First-principles data

A C atom (in a molecule with no bond to the surface; bonded to 2 H, C and As; one of 3 alike) of intact adsorbed AsEt3 on α-cristobalite SiO2(101) surface with 4.9 single silanol groups per nm² (adsorbed at an areal density of 0.61/nm²) was studied in HSE06 ΔSCF on r2SCAN+rVV10 geometries (remark: not checked against measurements), where its core-level C 1s binding-energy shift (relative to C bonded to 2 H, C and As in gaseous AsEt3) equals 0.01 eV.
Within r2SCAN ΔSCF on r2SCAN+rVV10 geometries, a C atom (in C2H6In; bonded to 3 H and In; one of 2 alike) of the adsorbed product of the step Si-H* + InMe3 → Si-InMe2* + CH4 on Si0.5Ge0.5(100)-(2×1), with one H on each dimer atom (coverage 0.82 per nm²) (remark: not checked against measurements; one random arrangement of the alloy; the product may have lower forms) is found to have a shift in carbon 1s binding energy from that of carbon bonded to 3 H and In in trimethylindium vapour of -1.22 eV, an initial-state term of the C 1s BE shift, ref. C bonded to 3 H and In in gaseous InMe3 of 0.45 eV and a screening contribution to the C 1s binding-energy shift relative to C bonded to 3 H and In in trimethylindium vapour of -1.67 eV.